At the scalar-relativistic ωB97M-V level, the isolated neutral Ar–Hf diatomic system (lowest electronic state found, relative to the separated-atom limit) (remark: not checked against measurements; lacks spin-orbit coupling, which matters here) shows an interatomic potential at 2.8 Å of 0.307 eV, an interatomic potential at 3 Å of 0.197 eV, an interatomic potential at 3.25 Å of 0.112 eV and an interatomic potential at 3.5 Å of 0.046 eV.
According to scalar-relativistic PBE0, the isolated neutral Mn–Hf diatomic system (lowest electronic state found, relative to the separated-atom limit) (remark: not checked against measurements; lacks spin-orbit coupling, which matters here) has an interatomic potential at 1 Å of 118.9 eV, an interatomic potential at 1.1 Å of 69.68 eV, an interatomic potential at 1.2 Å of 40.49 eV, an interatomic potential at 1.3 Å of 23.03 eV, an interatomic potential at 1.4 Å of 12.81 eV and an interatomic potential at 1.5 Å of 7.097 eV.
At the scalar-relativistic LDA level, an isolated pair of neutral Sn atoms (lowest electronic state found, relative to the separate atoms) (remark: not checked against measurements) shows an interatomic potential at 0.8 Å of 700.6 eV, an interatomic potential at 0.9 Å of 446.2 eV, an interatomic potential at 1 Å of 282.5 eV, an interatomic potential at 1.1 Å of 178.2 eV, an interatomic potential at 1.2 Å of 112.7 eV and an interatomic potential at 1.3 Å of 71.65 eV.
According to scalar-relativistic PBE0, the isolated neutral Co–W diatomic system (lowest electronic state found, relative to the separated-atom limit) (remark: not checked against measurements) has an interatomic potential at 0.7 Å of 698.9 eV, an interatomic potential at 0.8 Å of 386.8 eV and an interatomic potential at 0.9 Å of 221.1 eV.
At the scalar-relativistic ωB97M-V level, an isolated pair of neutral F and Ge atoms (lowest electronic state found, relative to the separate atoms) (remark: not checked against measurements) shows an interatomic potential at 1 Å of 36.55 eV, an interatomic potential at 1.1 Å of 18.21 eV, an interatomic potential at 1.2 Å of 7.497 eV, an interatomic potential at 1.3 Å of 1.334 eV, an interatomic potential at 1.4 Å of -2.132 eV and an interatomic potential at 1.5 Å of -3.998 eV.
At the scalar-relativistic MP2 level, the isolated neutral K–Bi diatomic system (lowest electronic state found, relative to the separated-atom limit) (remark: not checked against measurements; lacks spin-orbit coupling, which matters here) shows an interatomic potential at 1.1 Å of 136.9 eV, an interatomic potential at 1.2 Å of 94.59 eV, an interatomic potential at 1.3 Å of 65.69 eV, an interatomic potential at 1.4 Å of 45.72 eV, an interatomic potential at 1.5 Å of 31.90 eV and an interatomic potential at 1.6 Å of 22.33 eV.
According to scalar-relativistic CCSD(T), the isolated neutral H–Re diatomic system (lowest electronic state found, relative to the separated-atom limit) (remark: not checked against measurements) has an interatomic potential at 0.3 Å of 503.0 eV, an interatomic potential at 0.35 Å of 346.0 eV and an interatomic potential at 0.4 Å of 245.8 eV.
According to scalar-relativistic CCSD(T), the isolated neutral Cr–Ru diatomic system (lowest electronic state found, relative to the separated-atom limit) (remark: not checked against measurements; less sure, as one determinant describes the pair poorly) has an interatomic potential at 1.3 Å of 16.97 eV, an interatomic potential at 1.4 Å of 7.826 eV, an interatomic potential at 1.5 Å of 2.705 eV, an interatomic potential at 1.6 Å of 0.021 eV and an interatomic potential at 1.8 Å of -1.830 eV.
At the scalar-relativistic PBE0 level, the isolated neutral K–Au diatomic system (lowest electronic state found, relative to the separated-atom limit) (remark: not checked against measurements) shows an interatomic potential at 0.3 Å of 8618.5 eV, an interatomic potential at 0.35 Å of 5796.1 eV, an interatomic potential at 0.4 Å of 4006.9 eV, an interatomic potential at 0.45 Å of 2834.2 eV, an interatomic potential at 0.5 Å of 2056.3 eV and an interatomic potential at 0.6 Å of 1156.3 eV.
At the scalar-relativistic Hartree-Fock level, an isolated pair of neutral Zn and Sr atoms (lowest electronic state found, relative to the separate atoms) (remark: not checked against measurements) shows an interatomic potential at 1.2 Å of 58.87 eV, an interatomic potential at 1.3 Å of 40.86 eV, an interatomic potential at 1.4 Å of 28.94 eV, an interatomic potential at 1.5 Å of 20.99 eV, an interatomic potential at 1.6 Å of 15.63 eV and an interatomic potential at 1.8 Å of 9.378 eV.
At the scalar-relativistic MP2 level, the isolated neutral Kr–W diatomic system (lowest electronic state found, relative to the separated-atom limit) (remark: not checked against measurements; lacks spin-orbit coupling, which matters here) shows an interatomic potential at 3 Å of 0.084 eV and an interatomic potential at 3.25 Å of 0.007 eV.
At the scalar-relativistic LDA level, an isolated pair of neutral Y and Pb atoms (lowest electronic state found, relative to the separate atoms) (remark: not checked against measurements) shows an interatomic potential at 0.35 Å of 10756.0 eV, an interatomic potential at 0.4 Å of 7414.0 eV, an interatomic potential at 0.45 Å of 5195.5 eV, an interatomic potential at 0.5 Å of 3714.3 eV, an interatomic potential at 0.6 Å of 2042.3 eV and an interatomic potential at 0.7 Å of 1201.8 eV.
According to scalar-relativistic ωB97M-V, the isolated neutral B–I diatomic system (lowest electronic state found, relative to the separated-atom limit) (remark: not checked against measurements) has an interatomic potential at 1.1 Å of 39.04 eV, an interatomic potential at 1.2 Å of 24.53 eV, an interatomic potential at 1.3 Å of 14.56 eV, an interatomic potential at 1.4 Å of 7.819 eV, an interatomic potential at 1.5 Å of 3.348 eV and an interatomic potential at 1.6 Å of 0.437 eV.
According to scalar-relativistic ωB97M-V, an isolated pair of neutral Rb and Hf atoms (lowest electronic state found, relative to the separate atoms) (remark: not checked against measurements; lacks spin-orbit coupling, which matters here) has an interatomic potential at 3 Å of 0.157 eV.
According to scalar-relativistic LDA, the isolated neutral Ni–Pd diatomic system (lowest electronic state found, relative to the separated-atom limit) (remark: not checked against measurements) has an interatomic potential at 0.3 Å of 8155.7 eV, an interatomic potential at 0.35 Å of 5475.7 eV, an interatomic potential at 0.4 Å of 3793.8 eV, an interatomic potential at 0.45 Å of 2718.6 eV, an interatomic potential at 0.5 Å of 1991.7 eV and an interatomic potential at 0.6 Å of 1038.7 eV.
At the scalar-relativistic LDA level, the isolated neutral Zr–Xe diatomic system (lowest electronic state found, relative to the separated-atom limit) (remark: not checked against measurements) shows an interatomic potential at 1.4 Å of 62.14 eV, an interatomic potential at 1.5 Å of 42.78 eV, an interatomic potential at 1.6 Å of 29.51 eV, an interatomic potential at 1.8 Å of 14.00 eV, an interatomic potential at 2 Å of 6.263 eV and an interatomic potential at 2.2 Å of 2.568 eV.
According to scalar-relativistic MP2, an isolated pair of neutral S and Xe atoms (lowest electronic state found, relative to the separate atoms) (remark: not checked against measurements) has an interatomic potential at 0.4 Å of 2861.9 eV, an interatomic potential at 0.45 Å of 2084.2 eV, an interatomic potential at 0.5 Å of 1568.1 eV, an interatomic potential at 0.6 Å of 935.7 eV, an interatomic potential at 0.7 Å of 566.4 eV and an interatomic potential at 0.8 Å of 360.3 eV.
According to scalar-relativistic PBE0, the isolated neutral Fe–Hg diatomic system (lowest electronic state found, relative to the separated-atom limit) (remark: not checked against measurements) has an interatomic potential at 2.4 Å of 0.358 eV and an interatomic potential at 2.6 Å of 0.090 eV.
According to scalar-relativistic ωB97M-V, the isolated neutral Fe–Co diatomic system (lowest electronic state found, relative to the separated-atom limit) (remark: not checked against measurements) has an interatomic potential at 1.2 Å of 21.20 eV, an interatomic potential at 1.3 Å of 13.35 eV, an interatomic potential at 1.4 Å of 8.142 eV, an interatomic potential at 1.5 Å of 5.061 eV, an interatomic potential at 1.6 Å of 2.984 eV and an interatomic potential at 1.8 Å of 0.621 eV.
According to scalar-relativistic CCSD(T), the isolated neutral Co–Cs diatomic system (lowest electronic state found, relative to the separated-atom limit) (remark: not checked against measurements) has an interatomic potential at 0.45 Å of 3042.5 eV, an interatomic potential at 0.5 Å of 2168.7 eV, an interatomic potential at 0.6 Å of 1176.0 eV, an interatomic potential at 0.7 Å of 692.1 eV, an interatomic potential at 0.8 Å of 419.6 eV and an interatomic potential at 0.9 Å of 253.0 eV.
According to scalar-relativistic r2SCAN, an isolated pair of neutral He and Sc atoms (lowest electronic state found, relative to the separate atoms) (remark: not checked against measurements) has an interatomic potential at 3.25 Å of 0.072 eV and an interatomic potential at 3.5 Å of 0.046 eV.
At the scalar-relativistic MP2 level, the isolated neutral P–Ge diatomic system (lowest electronic state found, relative to the separated-atom limit) (remark: not checked against measurements) shows an interatomic potential at 1.8 Å of -2.137 eV and an interatomic potential at 2 Å of -3.072 eV.
At the scalar-relativistic r2SCAN level, the isolated neutral Ne–Cu diatomic system (lowest electronic state found, relative to the separated-atom limit) (remark: not checked against measurements) shows an interatomic potential at 0.45 Å of 771.9 eV, an interatomic potential at 0.5 Å of 559.6 eV, an interatomic potential at 0.6 Å of 314.6 eV, an interatomic potential at 0.7 Å of 189.1 eV, an interatomic potential at 0.8 Å of 117.2 eV and an interatomic potential at 0.9 Å of 71.88 eV.
According to scalar-relativistic PBE0, the isolated neutral Sr–Lu diatomic system (lowest electronic state found, relative to the separated-atom limit) (remark: not checked against measurements) has an interatomic potential at 2.4 Å of 1.588 eV, an interatomic potential at 2.6 Å of 0.699 eV, an interatomic potential at 2.8 Å of 0.159 eV and an interatomic potential at 3 Å of -0.113 eV.